Calculated properties

At the r²SCAN level, Mn12Ge5 (R32) shows an elastic stiffness constant C11 of 130 GPa, an elastic stiffness constant C12 of 58.5 GPa, an elastic stiffness constant C13 of 43.9 GPa, an elastic stiffness constant C33 of 103 GPa, an elastic stiffness constant C44 of 51.2 GPa and an elastic stiffness constant C14 of 8.1 GPa. At the r²SCAN level, La2Au5Al3 (Ibam) shows a volume-normalized absorption cross section of a small nanosphere in water (400–700 nm) of 27 μm²/μm³ and a volume-normalized absorption cross section of a small nanosphere in water (700–1350 nm) of 4.2 μm²/μm³. According to r2SCAN+U+rVV10, KTl2TiBr6 (P-1) has a magnetic moment on the titanium atom of 0.88 μB. According to r²SCAN, Ta2IrAu (P4/mmm) has a color coordinate L* of 78, an a* (CIELAB colour) of 1, a CIELAB b* (+ yellow, − blue) of 1 and a colour coordinate C* (CIELAB) of 1.